Calculated properties

| Formula | Symmetry | Theory | Local spin moment on Ag [Bohr magnetons] |
|---|---|---|---|
| Cs2AgF4 | #64 | HSEsol | 0.60 |